Calculations on a Ga atom (bonded to 5 O; to 4 O without the defect; 2.74 Å from the defect) at interstitial H (charge -1; as a hydroxyl; nearest metals Zn at 2.6 Å, In at 2.7 Å, Ga at 2.7 Å, Zn at 2.8 Å and Ga at 2.9 Å) in a-InGaZnO₄ (low density, 4.75 g/cc) with r2SCAN (remark: such values missed their lab check; a learned potential made the glass; metals trap two of the electrons, and in HSE06 such forms are almost never as stable as charge +1; includes a lasting rearrangement of the glass) yield a nuclear quadrupole coupling constant C_Q of ⁷¹Ga of -18.2 MHz and an asymmetry parameter of the nuclear quadrupole interaction of 0.20.